We ran LDA on tetragonal AgAl3 in P4/mmm, No. 123 (-1% biaxial strain in the (001) plane) and found that its density of states within about 0.2 eV of the Fermi energy is 0.356 states/eV per atom.
When rhombohedral RuNiGe4 in R-3m, No. 166 (+3% biaxial strain in the (11-20) plane, other dimensions held) is calculated with PBE, the density of states within about 0.2 eV of the Fermi energy is 0.529 states/eV per atom, the elastic strain energy is 22.00 meV/atom and the mean in-plane stress (negative in compression) is 6.333 GPa.